Computed values

C12H16Cu2N8 [Fdd2] by r2SCAN+rVV10 → m*h,a 2.7 m_e, c-axis hole effective mass 11 m_e